Computed values

AlIn4PAs4 [Imm2, no. 44] by HSE -> a-axis lattice constant 4.225 angstrom, b-axis length 4.225 angstrom, length of lattice vector c 29.93 angstrom, mass density 5.079 g cm⁻³, mean nearest-neighbour distance 2.569 angstrom, shortest In–neighbor distance in the first coordination shell 2.568 angstrom
Al2GaInSb4 [P-4m2, no. 115], under 3 GPa by r²SCAN -> a-axis lattice constant 4.354 angstrom, length of lattice vector c 12.31 angstrom, mass density 5.163 g cm⁻³, mean nearest-neighbour distance 2.649 angstrom, shortest Ga–neighbor distance in the first coordination shell 2.634 angstrom, maximum distance from Ga to its first-shell neighbors 2.634 angstrom